First-principles data

Cs3KHf2O6 [P21/m], temperature: 300, mass of: K, mass: 133.0 by Boltzmann equation in the hybrid HSE06, with K's mass set to 133 -> relative coherence contribution to the lattice thermal conductivity at 300 K (BTE, HSE06, mass of one element modified) 34.00 %, relative contribution of four-phonon processes to the scattering of heat-carrying modes at 300 K, from the HSE06 Boltzmann transport equation with the atomic mass of one element modified 25.0 %, phonon mean free path at 50% cumulative lattice thermal conductivity at 300 K (BTE, HSE06, one element's mass changed) 1.5 nm, κ_lat(300 K) along the a axis from the BTE with HSE06 force constants and mass substitution on one element 0.48 W/(m K), b-axis lattice thermal conductivity κ_lat at 300 K with mass substitution on one element (HSE06, phonon BTE) 1.51 W/(m K), lattice thermal conductivity along the c axis at 300 K (BTE, HSE06) with the atomic mass of one element altered 0.43 W/(m K)
MgAl10O16 [R3m], temperature: 300, grain: 20, mass of: Mg, mass: 65.4 by Boltzmann equation in the hybrid HSE06, with Mg's mass set to 65.4 -> relative coherence contribution to the lattice thermal conductivity at 300 K (BTE, HSE06, mass of one element modified) 6.82 %, relative contribution of four-phonon processes to the scattering of heat-carrying modes at 300 K, from the HSE06 Boltzmann transport equation with the atomic mass of one element modified 2.0 %, phonon mean free path at 50% cumulative lattice thermal conductivity at 300 K (BTE, HSE06, one element's mass changed) 102.1 nm, κ_lat(300 K) along the a axis from the BTE with HSE06 force constants and mass substitution on one element 20.91 W/(m K), b-axis lattice thermal conductivity κ_lat at 300 K with mass substitution on one element (HSE06, phonon BTE) 20.91 W/(m K), lattice thermal conductivity along the c axis at 300 K (BTE, HSE06) with the atomic mass of one element altered 20.65 W/(m K)
CsO3Pa [R-3], temperature: 300, mass of: Pa, mass: 180.9 by Boltzmann equation in the hybrid HSE06, with Pa's mass set to 180.9 -> relative coherence contribution to the lattice thermal conductivity at 300 K (BTE, HSE06, mass of one element modified) 8.78 %, relative contribution of four-phonon processes to the scattering of heat-carrying modes at 300 K, from the HSE06 Boltzmann transport equation with the atomic mass of one element modified 10.3 %, phonon mean free path at 50% cumulative lattice thermal conductivity at 300 K (BTE, HSE06, one element's mass changed) 6.6 nm, κ_lat(300 K) along the a axis from the BTE with HSE06 force constants and mass substitution on one element 3.04 W/(m K), b-axis lattice thermal conductivity κ_lat at 300 K with mass substitution on one element (HSE06, phonon BTE) 3.04 W/(m K), lattice thermal conductivity along the c axis at 300 K (BTE, HSE06) with the atomic mass of one element altered 0.86 W/(m K)
orthorhombic GeMgN2, temperature: 300, mass of: Ge, mass: 118.7 by Boltzmann equation in the hybrid HSE06, with Ge's mass set to 118.7 -> relative coherence contribution to the lattice thermal conductivity at 300 K (BTE, HSE06, mass of one element modified) 0.28 %, relative contribution of four-phonon processes to the scattering of heat-carrying modes at 300 K, from the HSE06 Boltzmann transport equation with the atomic mass of one element modified 1.7 %, phonon mean free path at 50% cumulative lattice thermal conductivity at 300 K (BTE, HSE06, one element's mass changed) 387.5 nm, κ_lat(300 K) along the a axis from the BTE with HSE06 force constants and mass substitution on one element 57.07 W/(m K), b-axis lattice thermal conductivity κ_lat at 300 K with mass substitution on one element (HSE06, phonon BTE) 57.56 W/(m K), lattice thermal conductivity along the c axis at 300 K (BTE, HSE06) with the atomic mass of one element altered 62.62 W/(m K)